[GGA-PBEsol] clean Cu2O(111) slab, band of the Cu-O stretch of O bonded to three Cu and Hf (mixed with the symmetric Hf-O stretch of O bonded to three Cu and Hf; the higher in wavenumber of 2 such; one mode per cell) at the reacting site after the step HfCl4 → HfCl3* + Cl*, in-plane cell area of 1.2 nm² (remark: another termination may be more stable; the product may have lower forms): mean bond distance of the stretching bonds = 1.914 Å
[GGA-PBEsol] Q³ α-cristobalite SiO2(101) surface (4.9 SiOH nm⁻²), band of the C-N stretch of N bonded to C and Mo (mixed with the rock of CH3 bonded to C; skeletal bend at C bonded to three C and N; the lower in wavenumber of 2 such; one mode per cell) at the reacting site after the step O-H* + Mo(NtBu)2(NMe2)2 → O-Mo(NtBu)2(NMe2)* + HNMe2, in-plane cell area of 1.6 nm² (remark: the product may have lower forms): mean bond distance of the stretching bonds = 1.451 Å
[GGA-PBEsol] bare β-Si3N4(0001), band of the C-H stretch of CH3 bonded to two Si (the 2nd highest in wavenumber of 3 such; one mode per cell) at the reacting site after the step SiMe3(NMe2) → SiMe3* + NMe2*, 1.5 nm² cell (remark: the product may have lower forms): mean bond distance of the stretching bonds = 1.116 Å
[r2SCAN+rVV10] zinc-blende ZnS(110), with one H2S for each top Zn, a third of them split into SH and H, band of the S-H stretch of hydrogen-bonded SH2 bonded to Zn (the higher in wavenumber of 2 such; one mode per cell) at the reacting site before the step S-H* + MoO2Cl2 → S-MoO2Cl* + HCl, 1.2 nm² cell: mean bond distance of the stretching bonds = 1.375 Å, interatomic force constant along the bond axis, from the Cartesian Hessian = 18.5 eV/Å², hydrogen-to-sulfur distance in the hydrogen bond = 2.25 Å